At the r2SCAN level, the 36 Zn atoms in amorphous In-Ga-Zn oxide (In:Ga:Zn = 5:1:6) (defect-free, quenched sample 7) (remark: not checked against measurements; a learned potential made the glass) shows a mean initial-state Zn 1s binding-energy shift (of the 27 bonded to 4 O, relative to the mean of all) of 0.07 eV and a mean initial-state Zn 1s binding-energy shift (of the 8 bonded to 5 O, relative to the mean of all) of -0.19 eV.